Computed values

According to r²SCAN+U, tetragonal F8Tl3U in I4/mmm has a ΔHf of -2.87 eV atom⁻¹. At the r²SCAN level, Sc8PdGa2 in C2/m shows an average Sc Bader charge of 1.04 e, an average Pd Bader charge of -3.00 e and an average Ga Bader charge of -2.67 e. According to r²SCAN, LuScNi4 in F-43m has an orbital-resolved DOS at EF for Lu 5d (eV⁻¹ per Lu atom) of 0.44, an orbital-resolved DOS at EF for Lu 4f (eV⁻¹ per Lu atom) of 0.004, an orbital-resolved DOS at EF for Sc 3d (eV⁻¹ per Sc atom) of 0.40 and an orbital-resolved DOS at EF for Ni 3d (eV⁻¹ per Ni atom) of 0.47. According to r²SCAN+SOC, tetragonal AgF4K3 in I4/mmm has a spin-splitting energy ΔE (VB) of 0.00 meV, a linear spin-splitting coefficient for holes of 0.00 eV Å, a conduction-band spin splitting of 0.00 meV and a linear spin-splitting coefficient of the conduction band of 0.00 eV Å.